DFT results

When BaTiN2 (P4/nmm) is calculated with LDA, the calculated Eg is 0.51 eV.
We ran r2SCAN on Ru2Pt3 (R-3m) and found that its calculated Eg is 0.00 eV.
We ran HISS+SOC on ordered In0.2Al0.8Sb(100) surface (I-4) (film thickness 14.8 Å) and found that its calculated Eg is 0.74 eV.
When TaPt5(010) surface (C2/m) (film thickness 7.8 Å) is calculated with r2SCAN+SOC, the calculated Eg is 0.00 eV.
When YbPt5 (P6/mmm) is calculated with LAK (remark: 4f levels left out), the calculated Eg is 0.00 eV.
We ran HSE06 on Cs2TlH3F6 (C2/m) and found that its calculated Eg is 6.37 eV.
We ran r2SCAN+SOC on InAsF6(11-20) surface (R-3) (film thickness 3.8 Å) and found that its calculated Eg is 4.72 eV.
When BaGeP2(110) surface (I-42d) (film thickness 15.2 Å) is calculated with HSE06, the calculated Eg is 1.52 eV.